Simulation summary

CuAl2 (space group I4/mcm, No. 140), F–vacancy complex (F(i)–V(Cu)), in a hole beside the vacant site by r2SCAN (remark: not checked against measurements) -> formation energy relative to that of another arrangement of the same pair -0.17 eV, formation energy relative to the most stable F site in the extreme Cu-rich limit, where a native defect has zero formation energy 1.43 eV, formation energy relative to the most stable F site in the extreme Al-rich limit, where a native defect has zero formation energy 0.54 eV, formation energy above that of the most favorable F site, for chemical potentials at the middle of their allowed range 0.98 eV
ScSi (space group Cmcm, No. 63), C–vacancy complex (C(i)–V(Sc)), in a hole beside the vacant site by RPBE (remark: not checked against measurements; probably only metastable against splitting into two defects) -> formation energy relative to that of another arrangement of the same pair -0.08 eV, formation energy relative to the most stable C site in the extreme Sc-rich limit, where a native defect has zero formation energy 5.49 eV, formation energy relative to the most stable C site in the extreme Si-rich limit, where a native defect has zero formation energy 0.99 eV, formation energy above that of the most favorable C site, for chemical potentials at the middle of their allowed range 2.62 eV